NaCrW₂O₈ (P2/c, monoclinic) by DFT-r2SCAN → net moment 0.00 μB per atom
TiV2NbO8 (Immm), +0.75% shear strain between [100] and [001] by DFT-PBEsol → density of states within about 0.4 eV of the Fermi level 0.468 states/eV per atom, spin polarisation near the Fermi level 85.84 %, largest spin moment on one atom 1.028 μB, energy relative to the unstrained cell 0.192 meV/atom, shear stress 0.792 GPa
Ge₃Hf₃N₈ (P6̄, hexagonal) by DFT-r2SCAN → mean electronic relative permittivity 5.447, long-wavelength refractive index (mean over directions) 2.334
ordered Hf₀.₄Zr₀.₆O₂ (R3̄m, rhombohedral), at 6 GPa by PET-MAD-S 1.6+D3(BJ) (machine-learned potential) → volume 10.5 Å³ per atom
ordered Sc₀.₈In₀.₂N (C2/m, monoclinic), -1.6% biaxial strain in the (001) plane by DFT-PBE → longest distance from N to its first shell of neighbours 2.364 Å, strain normal to the (001) plane 1.018 %
L21 Ni₂CuSb by PET-OMat-S (machine-learned potential) → volume 13.4 Å³ per atom
PbAl2TiO6 (I-42m), at 10 GPa by DFT-PBE → lattice constant a 5.176 Å, lattice constant c 7.370 Å, density 6.814 g/cm³, mean distance to the nearest neighbour 1.961 Å, shortest distance from O to its first shell of neighbours 1.842 Å, longest distance from O to its first shell of neighbours 1.991 Å
CdI2-type hafnium(IV) sulfide, +3% biaxial strain in the (0001) plane, other dimensions held by PBE+D3(BJ) → mean electron mass 0.72 electron masses